According to r2SCAN meta-GGA, TlBO2 (thallium(I) metaborate) (R-3) has a flatness of the minimum-surface-energy crystal shape of 2.01, an elongation of the equilibrium crystal shape of 1 and a formation energy of a 5-nanometer particle of -1.921 eV per atom.
At the r2SCAN meta-GGA level, CsTa8B2Te8 (P422) shows a flatness of the minimum-surface-energy crystal shape of 1.
According to r2SCAN+rVV10, Ti6Re2Os3Hg5 (Pmmm) has a flatness of the minimum-surface-energy crystal shape of 3.4, a largest {hkl} Wulff area fraction of 63 %, an average surface energy γ_avg of the Wulff particle of 1.13 J m-2, a formation energy of a 5-nanometer particle of -0.185 eV per atom and a Wulff crystal sphericity of 0.72.
According to r2SCAN meta-GGA, Sc7Zr11HgB34Bi (P3m1) has a flatness of the minimum-surface-energy crystal shape of 9.09 and an average surface energy γ_avg of the Wulff particle of 0.79 J m-2.
At the r2SCAN meta-GGA level, Sr2BiRuO6 (C2/m) shows a flatness of the minimum-surface-energy crystal shape of 1.03, an average surface energy γ_avg of the Wulff particle of 0.75 J m-2 and a formation energy of a 5-nanometer particle of -1.940 eV per atom.